DFT results

* (11-20)-oriented YAgS2 surface (space group No. 156), 8.0 Å film: vdW-DF3-opt1 VBM depth below vacuum 5.4 eV
* (100)-oriented CuClI surface (space group No. 2), 8.1 Å film: DFT (PBEsol) VBM depth below vacuum 6.1 eV
* (100)-oriented tetragonal thallium monosulfide surface (space group No. 140), 7.7 Å film: DFT (PBEsol) VBM depth below vacuum 5.7 eV
* (100)-oriented KCaAs surface (space group No. 129), 10.1 Å film: DFT (PBEsol) VBM depth below vacuum 3.2 eV
* (010)-oriented Pb2SnS3 surface (space group No. 59), 18.6 Å film: DFT (PBEsol) VBM depth below vacuum 4.1 eV
* scheelite-type LuVO4 (space group I41/a), (101) surface, 13.5 Å film: HSE12s VBM depth below vacuum 7.4 eV
* (100)-oriented KLi2F3 surface (space group No. 139), 7.5 Å film: hybrid DFT (HSE06) VBM depth below vacuum 8.6 eV
* (11-20)-oriented HgGa4As4S surface (space group No. 160), 6.0 Å film: hybrid DFT (HSE06) VBM depth below vacuum 5.6 eV
* (010)-oriented CdHg2Zn2Se5 surface (space group No. 44), 8.3 Å film: DFT (LDA) VBM depth below vacuum 5.4 eV
* SnPt3S8, neutral Pt on the S site (site 1 of 4) in a sheet, 36-atom cell: DFT (PBEsol) (remark: doubtful) VBM depth below vacuum 6.1 eV
* HRhS2 (space group No. 31), 2D form, 1 layer: DFT (LDA) VBM depth below vacuum 5.5 eV
* LaTaO4 (space group I41/a), (001) surface, 5.7 Å film: hybrid DFT (HSE06) VBM depth below vacuum 7.7 eV
* (001)-oriented scheelite-type calcium molybdate surface (space group No. 88), 5.7 Å film: DFT (LDA) VBM depth below vacuum 7.7 eV
* In2O3 (space group Pbcn), (010) surface, 11.1 Å film: DFT (LDA) VBM depth below vacuum 6.8 eV; vs observed: In2O3 (Ia-3): ionisation energy = 8.15 eV
* (110)-oriented KAg3Te2 surface (space group No. 12), 13.0 Å film: DFT (r2SCAN) VBM depth below vacuum 4.3 eV
* InSnBr3 (space group R3c), (11-20) surface, 4.0 Å film: HISS VBM depth below vacuum 6.4 eV
* (100)-oriented SrAg2Te2 surface (space group No. 139), 4.2 Å film: DFT (PBEsol) VBM depth below vacuum 3.7 eV
* (010)-oriented laurionite-type HPbOI surface, 6.3 Å film: sX-LDA VBM depth below vacuum 6.0 eV
* Cd2Zn2S3Te (space group R3m), (11-20) surface, 4.0 Å film: DFT (PBEsol) VBM depth below vacuum 5.9 eV
* Pt3Se4Te2 (space group No. 8), 2D form, 1 layer: vdW-DF3-opt2 (remark: doubtful) VBM depth below vacuum 5.1 eV
* (010)-oriented Cd3Zn2SeTe4 surface (space group No. 44), 8.8 Å film: WC VBM depth below vacuum 5.2 eV
* (100)-oriented Ba2CaB2S6 surface (space group No. 12), 14.9 Å film: DFT (PBEsol) VBM depth below vacuum 4.2 eV
* (010)-oriented CdZnSeTe surface (space group No. 9), 12.9 Å film: hybrid DFT (HSE06) VBM depth below vacuum 6.0 eV
* ZnO (space group Pbca), (010) surface, 9.6 Å film: DFT (PBEsol) VBM depth below vacuum 6.0 eV; vs observed: ZnO (P63mc): ionisation energy = 8 eV (approximate)
* Mo2STe3 (space group C2/m), sheet, 2 layers: DFT (r2SCAN) VBM depth below vacuum 4.5 eV
* LiBa2CuP2 (space group P-6m2), (11-20) surface, 4.3 Å film: hybrid DFT (HSE06) VBM depth below vacuum 2.5 eV
* Al2O3 (aluminum oxide) (space group No. 15), (001) surface plane, 11.6 Å film: hybrid DFT (HSE06) VBM depth below vacuum 7.4 eV
* (11-20)-oriented InAl3As2Sb2 surface (space group No. 156), 4.2 Å film: HSE03 VBM depth below vacuum 5.7 eV
* (101)-oriented MgGa2Te4 surface (space group No. 121), 21.4 Å film: HISS VBM depth below vacuum 6.1 eV
* Rb2TeO2F4, slab cut parallel to the (110) plane, about 10 Å thick ({10-10} on the underlying hexagonal axes), with Tl for the outermost Rb: DFT (LDA) VBM depth below vacuum 6.8 eV
* BeZn3Te4 (space group I-42m), (100) surface, 6.0 Å film: hybrid DFT (HSE06) VBM depth below vacuum 5.7 eV
* HfZr2S3Se3, neutral missing Zr atom (site 2 of 2) in a sheet, 27-atom cell: hybrid DFT (HSE06) (remark: doubtful) VBM depth below vacuum 6.9 eV